DFT results

compound & case & functional & remark & result \\
\hline
O interstitial in the interfacial region of amorphous Al2O3 on the (-201) surface of β-Ga2O3 & 3.1 Å into the amorphous Al2O3 from interface 1, bonded to 2 Al + 1 O at charge +2, bonded to 3 Al at charge -2 & HISS & one site in one model; a metastable level in HSE06; its depth differs with its charge; the same calculation in HSE06 missed its lab check & (0/-1) trap energy level above the β-Ga2O3 valence band (ET − EV) 4.07 eV; (-1/-2) trap energy level above the β-Ga2O3 valence band (ET − EV) 3.08 eV \\
interstitial H near the interface of amorphous SiO2 on β-Ga2O3(-201) & 0.1 Å into the β-Ga2O3 from interface 2, bonded to 1 O at charge +1, bonded to 1 Ga at charge -1 & DFT (r2SCAN) & one site in one model; one charge is only metastable; its depth differs with its charge; the same calculation in HSE06 missed its lab check & (+1/-1) trap energy level above the β-Ga2O3 valence band (ET − EV) 3.16 eV \\